At the r2SCAN+rVV10 level, VOI2Br in C2/m shows a minimum V–O interatomic distance of 1.78 angstrom, a minimum V–Br interatomic distance of 2.33 angstrom and a minimum V–I interatomic distance of 2.63 angstrom.
At the r2SCAN+U level, CrCa2F8 in P-1, triclinic shows an average Ca Bader charge of 1.71 e, an average Cr Bader charge of 2.35 e and an average F Bader charge of -0.72 e.
According to r2SCAN, CsSc(SO4)2 in P-3m1 has an average Cs Bader charge of 0.93 e, an average Sc Bader charge of 2.25 e, an average S Bader charge of 4.14 e and an average O Bader charge of -1.43 e.
According to r2SCAN, AuAg2Pt3 in P-3m1, trigonal has an Ag–Ag nearest-neighbor distance of 2.80 angstrom, an Au–Au nearest-neighbor distance of 2.80 angstrom and a Pt–Pt nearest-neighbor distance of 2.80 angstrom.
According to r2SCAN, Ga2Co3La in P6/mmm, hexagonal has a partial DOS of La 5d states at EF per eV and La atom of 0.31, a partial DOS of La 4f states at EF per eV and La atom of 0.055, a partial DOS of Co 3d states at EF per eV and Co atom of 0.67, a partial DOS of Ga 4s states at EF per eV and Ga atom of 0.032 and a partial DOS of Ga 4p states at EF per eV and Ga atom of 0.22.
At the r2SCAN level, Sc3Y2S7 in C2/m, monoclinic shows an yttrium electric field gradient (Vzz) of 4.97 ×10²¹ V/m² and a (Vxx − Vyy)/Vzz at the Y site of 0.88.
According to r2SCAN+U, PuYbO4 in R-3m, rhombohedral has an average Yb Bader charge of 2.19 e, an average Pu Bader charge of 2.62 e and an average O Bader charge of -1.20 e.
At the r2SCAN level, SrAgZnGe2 in I-4m2 shows a ⟨V_Bader⟩(Sr) of 18.9 Å^3, a ⟨V_Bader⟩(Ag) of 21.4 Å^3, a ⟨V_Bader⟩(Zn) of 16.8 Å^3 and a ⟨V_Bader⟩(Ge) of 23.6 Å^3.
According to r2SCAN, AlScCa2Se5 in Cmc21, orthorhombic has a minimum Al–Se interatomic distance of 2.32 angstrom, a minimum Sc–Se interatomic distance of 2.62 angstrom and a minimum Ca–Se interatomic distance of 2.95 angstrom.
At the r2SCAN+U level, URb2I2Br4 in C2/m, monoclinic shows a ⟨V_Bader⟩(Rb) of 31.8 Å^3, a ⟨V_Bader⟩(U) of 20.6 Å^3, a ⟨V_Bader⟩(I) of 54.9 Å^3 and a ⟨V_Bader⟩(Br) of 43.3 Å^3.
At the r2SCAN+U level, NaTi2P4O14 in P1, triclinic shows an effective mass of electrons along the crystallographic a axis of 2.7 m_e and an electron effective mass perpendicular to the ac plane of 39 m_e.
According to r2SCAN, In6YLa in P4/mmm, tetragonal has a cell volume per atom of 25.8 Å³ per atom.
According to r2SCAN+SOC, C4H8ClCuOS in P21/c, monoclinic has a band gap Eg including spin-orbit coupling (r2SCAN) of 3.37 eV.
According to r2SCAN+rVV10, ZnCs4S3 in P21/c, monoclinic has a ⟨V_Bader⟩(Cs) of 40.3 Å^3, a ⟨V_Bader⟩(Zn) of 15.5 Å^3 and a ⟨V_Bader⟩(S) of 39.3 Å^3.
According to r2SCAN+rVV10 shifted to the HSE06 gap, CuAs4S3Cl in Pbcm, orthorhombic has a refractive index along the a axis at 589 nm of 2.98, a refractive index n along [010] at λ = 589 nm of 2.97 and a refractive index along the c axis at 589 nm of 2.80.
At the r2SCAN level, Sc8NSe4S3 in R-3m shows a nitrogen electric field gradient (Vzz) of -0.03 ×10²¹ V/m², a sulfur electric field gradient (Vzz) of 1.64 ×10²¹ V/m², a (Vxx − Vyy)/Vzz at the S site of 0.76, a magnitude of e²qQ/h at the S site of 2.75 MHz and a frequency of the uppermost S NQR line of 1.50 MHz.
According to HSE06, KSrIrH6 in F-43m has a theoretical bandgap energy of 4.58 eV.
According to r2SCAN, Rh3Ni3Zr2 in Pmmm, orthorhombic has a cell volume per atom of 14.1 Å³ per atom.
At the r2SCAN+U level, Fe2SrBa3O9 in P-3m1, trigonal shows a linear pressure coefficient of Eg of 40.9 meV/GPa, a theoretical volume deformation potential of the band gap aV of -3.82 eV, a theoretical aV (lowest direct gap) of -1.73 eV, a d ln M/d ln V of 0.49 and a K of 93.4 GPa.
At the r2SCAN level, Au2SrP4 in Fddd, orthorhombic shows a 44 component of the elastic stiffness tensor in Voigt notation of 4.8 GPa, a 55 component of the elastic stiffness tensor in Voigt notation of 10.6 GPa and a 66 component of the elastic stiffness tensor in Voigt notation of 50.0 GPa.
According to r2SCAN, Al4PtRhSc2 in Amm2, orthorhombic has a 44 component of the elastic stiffness tensor in Voigt notation of 45.7 GPa, a 55 component of the elastic stiffness tensor in Voigt notation of 65.3 GPa and a 66 component of the elastic stiffness tensor in Voigt notation of 94.3 GPa.
At the r2SCAN level, TiAl4O8 in C2/m, monoclinic shows a minimum Al–O interatomic distance of 1.75 angstrom and a minimum Ti–O interatomic distance of 1.93 angstrom.
At the r2SCAN+rVV10 level, Al2Sr3Sb4 in C2/m, monoclinic shows a ΔEf of -0.83 eV atom⁻¹.
According to r2SCAN+rVV10, SiH2Se in Pnna, orthorhombic has an average Si Bader charge of 2.53 e, an average H Bader charge of -0.67 e and an average Se Bader charge of -1.20 e.
According to r2SCAN, InRuO4 in P21/c has a ⟨μ_spin(Ru)⟩ including induced moments of 2.69 μB.
At the r2SCAN level, Ru7Sc4Si6 in Im-3m, cubic shows a ΔEf of -0.78 eV atom⁻¹.
At the r2SCAN level, Fe3Co7 in C2/m shows a partial DOS of Fe 3d states at EF per eV and Fe atom of 0.48 and a partial DOS of Co 3d states at EF per eV and Co atom of 0.66.
At the r2SCAN level, TiNb2 in I4/mmm shows a partial DOS of Ti 3d states at EF per eV and Ti atom of 1.95 and a partial DOS of Nb 4d states at EF per eV and Nb atom of 1.42.
At the r2SCAN shifted to the HSE06 gap level, ScSr2HO3 in P4/nmm, tetragonal shows a RI (long-wavelength limit) of 1.88, a clamped-ion dielectric permittivity ε(∞) of 3.55, a refractive index at 589 nm of 1.92, a long-wavelength birefringence of 0.014, an optical birefringence at 589 nm of 0.013 and a constringence of 32.
At the r2SCAN shifted to the HSE06 gap level, ordered Cd0.5Zn0.5O in Cm, monoclinic shows a refractive index at 589 nm at 44° to the c axis of 2.31, a refractive index n along [010] at λ = 589 nm of 2.33 and an index of refraction at 589 nm along a principal axis tilted 43° from a of 2.39.
According to r2SCAN+rVV10, MgBa2Sb2 in Ibam, orthorhombic has an energy separation ΔE to the next valence band of 0.02 eV.
According to r2SCAN+U, Np(SO4)2 in C2/m has a 2p orbital population per O atom (occupied states) of 4.8 and an occupied O 2p band center relative to the valence band maximum of -2.96 eV.